Simulation summary

LaYO2H2 [P4/nmm, tetragonal] by vdW-DF-cx (remark: doubtful: it includes the strain energy of another functional's geometry) -> ΔHf -2.4 eV per atom
3R-MoSe2 [R3m, rhombohedral], ultrathin sheet, number of layers: 1 by rev-vdW-DF2 -> EA 4.0 eV
anosovite-type Ta3N5, (001) slab, 15.5 Å thick film by LDA (remark: doubtful: it includes the strain energy of another functional's geometry) -> surface energy γ 2.1 J m-2
In3Al5N8 [P3m1, trigonal], neutral nitrogen monovacancy (VN) (site 2 of 8), periodic cell with 48 atoms by PBEsol -> mean outward NN displacement Δr around the defect -0.116 Å, maximum host-atom displacement 0.173 Å
In2Sb2Te3Se3, sheet by LAK (remark: doubtful: it includes the strain energy of another functional's geometry) -> ΔHf -0.3 eV per atom
BaSr3Ca2Mo2O12 [P-4m2, tetragonal] by PET-OMAD-S (machine-learned potential) -> volume per atom 14 Å³ per atom
LaSbTe [P4/nmm], Pb substituting for Sb, 1 in 8 by PET-OMat-S (machine-learned potential) -> energy of substitution 0.5 eV
L10 CoNi [P4/mmm, tetragonal], (110) slab, 10.3 Å thick film by PBEsol -> average nearest-neighbour interatomic distance 2.386 Å, slab thickness between the outermost nuclei 8.504 Å, minimum interatomic distance 2.363 Å
2H-AlN, (10-10) slab, 10.8 Å thick film by revTPSS -> IP 5.6 eV; vs measured: AlN (P63mc): ionisation energy 9.5 eV (air-exposed epitaxial film, unchanged after sputter and anneal, synchrotron ARUPS)
ZrTi3O8 [C222, orthorhombic] by rigid-ion Morse (force field) -> volume per atom 12 Å³ per atom
CdHfRe2Fe2 [Pm, monoclinic] by PBEsol -> electronic DOS in a window of about ±0.4 eV centered on the Fermi energy 0.913 states/eV per atom, spin polarization P close to the Fermi level -3.04 %, maximum local spin moment 1.657 μ_B
In4Te2SeS [P3m1], Bi substituting for Te (site 1 of 2), under -1% of biaxial strain in the (0001) plane (on the ordered crystal's own axes), 1 in 8 by revPBE+D3(BJ) (remark: doubtful: the moment doesn't fit the electron count, so bands are partly filled on this k-mesh) -> theoretical highest occupied to lowest unoccupied eigenvalue gap 0.000 eV
AuCuSn2 [Pnnm] by PBE -> electronic DOS in a window of about ±0.2 eV centered on the Fermi energy 0.337 states/eV per atom
CdZn2SeTe2 [P3m1, trigonal] by Stillinger-Weber (force field) -> polycrystalline shear modulus in the Voigt-Reuss-Hill approximation 23.55 GPa, E_Hill 61.88 GPa, C11 83.78 GPa, C12 38.97 GPa, C13 38.55 GPa, C33 100.4 GPa
WSiGe [Pmmn, orthorhombic], (010) slab, 16.0 Å thick film by PBE -> theoretical band gap 0.0 eV
Al2Ga2MgZnO8 [Imm2, orthorhombic] by PBEsol -> polycrystalline shear modulus in the Voigt-Reuss-Hill approximation 89.29 GPa, E_Hill 231.2 GPa, maximum zone-centre vibrational frequency of the computational cell 710.7 cm-1, formation energy referenced to the Imma phases of AlGaZnO4 and AlGaMgO4 -1.718 meV/atom, isotropic Poisson ratio (VRH) 0.295, polycrystalline longitudinal sound velocity 7.909 km/s
LaLu3N4 [Pm-3m, cubic] by PET-OMat-S+D3(BJ) (machine-learned potential) (remark: doubtful: the cell and its end members may not have kept one structure) -> formation energy referenced to the Fm-3m phases of LuN and LaN 144.8 meV/atom
TaWN2 [Pmm2, orthorhombic], oxygen-for-nitrogen substitution (ON) (site 2 of 6), 16.7% O doping by PBE -> electronic DOS in a window of about ±0.4 eV centered on the Fermi energy 0.453 states/eV per atom
BeZn2Te3 [Imm2, orthorhombic] by PET-OMAD-S (machine-learned potential) -> volume per atom 26 Å³ per atom
HfSSe [R3m, rhombohedral] by SevenNet-l3i5+D3(BJ) (machine-learned potential) -> ΔHf -1.4 eV per atom
Hf2ZrAl [Pmm2, orthorhombic], scandium-for-hafnium substitution (ScHf) (next to 4 Al, 6 Hf and 2 Zr), 1-in-16 replacement by PET-MAD-S 1.6 (machine-learned potential) -> energy of substitution 0.0 eV
Mg7CdZn2S6Se4 [P1, triclinic] by TASK -> theoretical band gap 4.0 eV
ZrNb3C4 [R-3m, rhombohedral], (11-20) slab, 4.8 Å thick film by PBE -> vacuum work function 3.8 eV
Y2ScAlO6 [R3, rhombohedral] by HSE06+D3(BJ) -> theoretical band gap 6.5 eV
nitratine (NaNO3) [R-3c], neutral N interstitial, 30-atom cell by PBE -> net spin magnetisation per cell 1 μ_B, maximum local spin moment 0.190 μ_B
RuCoAl2 [Fm-3m, cubic], zinc-for-ruthenium substitution (ZnRu), 1-in-8 replacement by WC -> electronic DOS in a window of about ±0.4 eV centered on the Fermi energy 0.394 states/eV per atom
InSbTe3 [Cc, monoclinic], (010) slab, 16.3 Å thick film by PET-OMat-S (machine-learned potential) -> surface energy γ 0.1 J m-2
MgBC [P-6m2, hexagonal], neutral boron monovacancy (VB), periodic cell with 36 atoms by PBEsol -> electronic DOS in a window of about ±0.4 eV centered on the Fermi energy 0.142 states/eV per atom
Ni2FePt [P4/mmm, tetragonal] by PBEsol -> electronic DOS in a window of about ±0.4 eV centered on the Fermi energy 0.909 states/eV per atom, spin polarization P close to the Fermi level -48.57 %, maximum local spin moment 2.989 μ_B, formation energy referenced to the P4/mmm phases of NiFe and NiPt -80.91 meV/atom
ZnO [P42/mnm] by r2SCAN -> cell parameter a 5.513 Å, c 3.249 Å, volumetric mass density 5.474 g/cm³, average nearest-neighbour interatomic distance 1.939 Å, minimum interatomic distance 1.939 Å; vs measured: ZnO (hexagonal (6mm), P63mc): density 5.68 g/cm³ (single crystal)
Al2Cu [P2/m], Zn substituting for Al (next to 8 Al and 4 Cu), 1 in 24 by PBEsol -> energy of substitution 0.1 eV
PbCdSSe [P63mc] by PET-OMat-S (machine-learned potential) (remark: without LO-TO splitting) -> highest Γ-point phonon frequency 207 cm-1